First-principles data

Task: estimate the PBE result for trigonal W2MoO9 in P-3m1, trigonal (+3% biaxial strain in the (0001) plane, other dimensions held).
Answer: average nearest-neighbor distance 1.952 angstrom, smallest first-neighbour distance of tungsten 1.954 angstrom and distance from tungsten to the furthest atom in its first coordination sphere 1.955 angstrom

Q: What does PBEsol give for cubic Mg4TeO7 in F-43m, cubic?
A: The enthalpy of formation is -2.10 eV/atom.

Q: What does PBEsol give for CdSiSb2 in P4/mmm (on the lattice of ZnSiSb2) (remark: doubtful)?
A: The average Fermi velocity is 9.799 10⁵ m/s.

Task: estimate the PW91 result for trigonal YAl2Si2 in P-3m1, trigonal.
Answer: electronic density of states near the Fermi level (within about 0.2 eV) 0.333 states/eV per atom